First-principles data

* HfZrCrN₃ (I4mm): DFT (r2SCAN) (remark: doubtful: it includes the strain energy of another functional's geometry) formation energy per atom -1.53 eV per atom
* In₃GaAs₃Sb (Pmm2): MACE-MPA-0 (machine-learned potential) formation energy per atom -0.21 eV per atom